Simulation summary

Formula & Space group & Method & Volume per atom [Å³/atom] \\
\hline
Pd₃S₃SeTe₂ & #156 & r²SCAN+D3(BJ) & 19.7 \\